Compound	Space group	Case	Functional	Formation enthalpy [eV/atom]	experiment
RbKPdSb₂	Cmcm, orthorhombic	-	r2SCAN+rVV10	-0.59	-
Sr4Fe2Ga2O11	Fmmm	-	r2SCAN+U	-2.39	-
kappa-Co3AlC	Pm-3m	no spin	DFT (r2SCAN)	-0.07	-
LiScFe₂Ge₂	Pmn2₁, orthorhombic	-	DFT (r2SCAN)	-0.33	-
RbFe2S3	Cmcm	-	r2SCAN+rVV10	-0.92	-
Mg(IO3)2	P21	-	PBE0	-0.85	-
RhPS	Pca21	-	DFT (PBE)	-0.76	-
Rh7Sb8	C2/m	-	DFT (PBE)	-0.43	-
NaCaN	P42/mmc	-	DFT (r2SCAN)	-0.25	-
GdTa₂B₆	P6/mmm, hexagonal	-	DFT (PBE)	-0.64	-
CuAl₂O₄	Fd3̄m, cubic	-	DFT (r2SCAN)	-2.51	formation enthalpy -1823 kJ/mol (298 K)
Na₃Sb₂Te₃	R3, rhombohedral	spin polarization neglected	r2SCAN+rVV10	-0.55	-
HgSnF₆	R3̄, rhombohedral	-	DFT (r2SCAN)	-2.30	-
Ni2TiO4	Cmmm	-	DFT (r2SCAN)	-2.01	-
Cs₂BiCl₅	Cmcm, orthorhombic	-	r2SCAN+rVV10	-1.85	-
Zn₄SeS₃	P4̄3m, cubic	-	r2SCAN+rVV10	-0.93	-
NaCrPO4	P-1	-	r2SCAN+U+rVV10	-2.33	-
RbCoNiH₆	Imma, orthorhombic	-	DFT (r2SCAN)	-0.09	-
Cs₂CoPd₂Se₄	Fmmm, orthorhombic	-	r2SCAN+rVV10	-0.79	-
NiAs-type TiSe	P6₃/mmc, hexagonal	-	DFT (PBE)	-1.09	TiSe (phase not stated): formation enthalpy -222 kJ/mol (298.15 K, provisional value, uncertainty 42 kJ/mol, phase homogeneity range uncertain, calorimetry)
KSn₂IrS₆	C2/m, monoclinic	-	DFT (r2SCAN)	-0.79	-
tetragonal BiOI	P4/nmm	-	r2SCAN+rVV10	-1.09	-
K2HfS3	Pnma	-	DFT (r2SCAN)	-1.73	-
LiTlBaMgF6	F-43m	-	hybrid DFT (HSE06)	-3.27	-